We ran HSE on La4Pd3Rh [Cm] (Cc order) (remark: doubtful: it includes the strain energy of another functional's geometry) and found that its energy relative to the Cm order is -3.114 meV/atom.